{"compound": "ZrHf2CN2", "space_group": "C2", "method": "PBE", "energy of formation [eV/atom]": -1.50}
{"compound": "θ-TaN", "space_group": "P-6m2", "measured": "TaN (hexagonal): formation enthalpy = -251 kJ/mol (298 K)", "method": "PBEsol", "energy of formation [eV/atom]": -1.37}
{"compound": "ordered Al2P0.5Sb0.5Bi", "space_group": "I-42m", "method": "PBEsol+D3", "remark": "doubtful: it includes the strain energy of another functional's geometry", "energy of formation [eV/atom]": -0.07}
{"compound": "tetragonal chromium monoboride", "measured": "CrB (Cmcm): formation enthalpy = -75.31 kJ/mol, or -0.3903 eV/atom (298 K)", "method": "SevenNet-0 (machine-learned potential)", "energy of formation [eV/atom]": -0.62}
{"compound": "HfMgCaGe2", "space_group": "Cmmm", "method": "PET-OMat-S (machine-learned potential)", "energy of formation [eV/atom]": -0.47}
{"compound": "Al2Ti", "space_group": "Cmmm", "method": "PBEsol", "energy of formation [eV/atom]": -0.44}
{"compound": "tin(II) oxide (SnO)", "space_group": "Pmn21", "system": "two-dimensional structure, 1 layer", "method": "LDA", "remark": "doubtful: it includes the strain energy of another functional's geometry", "energy of formation [eV/atom]": -1.36}
{"compound": "Ni3CoGe2Si2", "space_group": "Pm", "method": "PBE", "remark": "doubtful: it includes the strain energy of another functional's geometry", "energy of formation [eV/atom]": -0.38}
{"compound": "ordered In0.6Ga0.4P0.6Sb0.3As0.1", "space_group": "Pm", "method": "rSCAN", "remark": "doubtful: it includes the strain energy of another functional's geometry", "energy of formation [eV/atom]": -0.29}
{"compound": "Ni7Zr3HfGe6", "space_group": "R-3m", "method": "PBEsol", "remark": "doubtful: it includes the strain energy of another functional's geometry", "energy of formation [eV/atom]": -0.68}
{"compound": "A-type Y2O3", "space_group": "P-3m1", "measured": "Y2O3 (Ia-3): formation enthalpy = -3.951 eV/atom (298 K)", "method": "r2SCAN", "remark": "doubtful: it includes the strain energy of another functional's geometry", "energy of formation [eV/atom]": -3.84}
{"compound": "strontium boride (SrB6)", "space_group": "Pm-3m", "measured": "formation enthalpy = -50.4 kcal/mol (298 K)", "method": "PET-OMat-S (machine-learned potential)", "energy of formation [eV/atom]": -0.44}